| Crystal | Space group | Functional | Result |
|---|---|---|---|
| Cu₂Mo₂Te₅ | P2₁/c | r²SCAN+rVV10 | density 7.72 g/cm³; energy above competing phases 34 meV/atom; cohesive energy 3.83 eV/atom; states at Fermi level 0.41 per eV per atom |
| Cd₃In₄Se₉ | C2 | r²SCAN+rVV10 | density 5.50 g/cm³; energy above competing phases 9 meV/atom; cohesive energy 3.14 eV/atom |